Computed values

[HSE06 on r2SCAN geometries] amorphous In-Ga-Zn oxide (In:Ga:Zn = 2:1:1), O atom (bonded to 1 In and 3 Zn; 3.90 Å from the defect) at an O vacancy (charge +2; the missing O was bonded to 1 In, 1 Ga and 2 Zn; nearest metals Zn at 1.9 Å, Ga at 2.0 Å, In at 2.0 Å, Zn at 2.7 Å and Zn at 3.7 Å) (remark: such values missed their lab check; a learned potential made the glass; includes a lasting rearrangement of the glass): C_Q(¹⁷O) = -2.08 MHz
[DFT (r2SCAN)] amorphous InGaZnO4 cooled from the melt at 270 K/ps, O atom (bonded to 1 In, 1 Ga and 1 Zn; 3.79 Å from the defect) at interstitial H (charge +1; as a hydroxyl; nearest metals In at 2.5 Å, Zn at 2.5 Å, Zn at 2.7 Å, Zn at 2.7 Å and In at 2.7 Å) (remark: such values missed their lab check; a learned potential made the glass): C_Q(¹⁷O) = 5.75 MHz, ηQ = 0.13